Calculated properties

PBEsol run on trigonal Cu2Ni3Ir (#164) finished: mean atomic volume = 11.4 Å3/atom
r2SCAN+rVV10 run on ZrTiCu (P4/nmm) finished: mean atomic volume = 17.0 Å3/atom